{"compound": "Ge7Sn3", "space_group": "R3m, #160", "method": "DFT (PBEsol)", "ΔEf [eV atom⁻¹]": 0.1}
{"compound": "Ag2NiSn", "space_group": "Fm-3m, #225", "method": "DFT (PBEsol)", "ΔEf [eV atom⁻¹]": 0.1}
{"compound": "gallium bismuthide", "space_group": "Pm-3m, #221", "method": "DFT-LDA", "ΔEf [eV atom⁻¹]": 0.1}
{"compound": "AlAs2In4Sb3", "space_group": "R3m, #160", "method": "DFT (PBE)", "ΔEf [eV atom⁻¹]": -0.2}
{"compound": "SnVSeTe3", "space_group": "P3m1", "method": "DFT (PBE)", "remark": "doubtful: it includes the strain energy of another functional's geometry", "ΔEf [eV atom⁻¹]": -0.1}
{"compound": "Ba2O6PbSn", "space_group": "Fm-3m, #225", "method": "PW91", "ΔEf [eV atom⁻¹]": -1.9}
{"compound": "tungsten trisulfide", "space_group": "P4/ncc, #130", "method": "revTPSS", "ΔEf [eV atom⁻¹]": -0.2}
{"compound": "GeSi3Sn2", "space_group": "Imm2, #44", "method": "DFT-LDA", "remark": "doubtful: it includes the strain energy of another functional's geometry", "ΔEf [eV atom⁻¹]": 0.1}
{"compound": "La3O6Y", "space_group": "Cm, #8", "method": "r2SCAN+rVV10", "ΔEf [eV atom⁻¹]": -3.8}
{"compound": "Hf3GeO8", "space_group": "Pmmm", "method": "DFT (PBE)", "ΔEf [eV atom⁻¹]": -3.0}
{"compound": "ZrTiSiGe", "space_group": "Pmm2", "method": "RPBE", "remark": "doubtful: it includes the strain energy of another functional's geometry", "ΔEf [eV atom⁻¹]": -0.5}
{"compound": "SSeSn", "space_group": "C2/m, #12", "method": "PBE+D3", "ΔEf [eV atom⁻¹]": -0.4}
{"compound": "barium indate", "space_group": "Pmm2, #25", "method": "DFT-LDA", "remark": "doubtful: it includes the strain energy of another functional's geometry", "ΔEf [eV atom⁻¹]": -2.4}
{"compound": "MoReSe4", "space_group": "P-6m2", "method": "rev-vdW-DF2", "remark": "doubtful: it includes the strain energy of another functional's geometry", "ΔEf [eV atom⁻¹]": -0.4}
{"compound": "Rb2AgTaS4", "space_group": "Fddd", "method": "r2SCAN meta-GGA", "ΔEf [eV atom⁻¹]": -1.2}
{"compound": "CdHg3SeTe3", "space_group": "Pmm2, #25", "method": "DFT (PBEsol)", "ΔEf [eV atom⁻¹]": -0.2}
{"compound": "Ba2CaCr2O7", "space_group": "Cmcm, #63", "method": "PBE+U", "ΔEf [eV atom⁻¹]": -2.6}
{"compound": "GaB4N3Sb2", "space_group": "R3m", "method": "PET-MAD-S 1.6 (machine-learned potential)", "ΔEf [eV atom⁻¹]": 0.4}
{"compound": "zinc blende chromium(II) selenide", "method": "DFT (PBE)", "ΔEf [eV atom⁻¹]": -0.2}
{"compound": "IrO8Ru3", "space_group": "C2/m, #12", "method": "revTPSS", "remark": "doubtful: it includes the strain energy of another functional's geometry", "ΔEf [eV atom⁻¹]": -0.9}
{"compound": "MoO9Te2", "space_group": "Cmmm, #65", "method": "DFT (PBEsol)", "remark": "doubtful", "ΔEf [eV atom⁻¹]": -1.1}
{"compound": "Cd2SSe", "space_group": "P4/mmm, #123", "method": "revTPSS", "ΔEf [eV atom⁻¹]": -0.5}
{"compound": "Al2BiO6Sc", "space_group": "R3, #146", "method": "r2SCAN+rVV10", "ΔEf [eV atom⁻¹]": -2.9}
{"compound": "C3Ge2Si5", "space_group": "R3m, #160", "method": "DFT (PBEsol)", "ΔEf [eV atom⁻¹]": 0.1}
{"compound": "O6RuSr2Zr", "space_group": "Pmm2, #25", "method": "DFT (PBE)", "ΔEf [eV atom⁻¹]": -2.5}
{"compound": "C6Hf5Zr", "space_group": "C2/m, #12", "method": "MACE-MPA-0 (machine-learned potential)", "ΔEf [eV atom⁻¹]": -1.0}
{"compound": "AsCa2In2Sb", "space_group": "P4mm, #99", "method": "DFT (PBE)", "ΔEf [eV atom⁻¹]": -0.5}
{"compound": "palladium monotelluride", "space_group": "R-3m, #166", "method": "MACE-MPA-0 (machine-learned potential)", "remark": "doubtful: it includes the strain energy of another functional's geometry", "ΔEf [eV atom⁻¹]": -0.3, "lab value": "PdTe (P63/mmc): formation enthalpy = -39 kJ/mol (298 K)"}
{"compound": "Tl2SbCl", "space_group": "P-6m2", "method": "DFT (PBE)", "remark": "doubtful: it includes the strain energy of another functional's geometry", "ΔEf [eV atom⁻¹]": -0.2}
{"compound": "C2GaV", "space_group": "P63mc, #186", "method": "DFT (PBE)", "remark": "doubtful: it includes the strain energy of another functional's geometry", "ΔEf [eV atom⁻¹]": 0.3}
{"compound": "Hf2TaNb2C5", "space_group": "C2/m", "method": "r2SCAN meta-GGA", "ΔEf [eV atom⁻¹]": -0.9}
{"compound": "SeTeW", "space_group": "P-6m2, #187", "method": "DFT-LDA", "remark": "doubtful: it includes the strain energy of another functional's geometry", "ΔEf [eV atom⁻¹]": -0.3}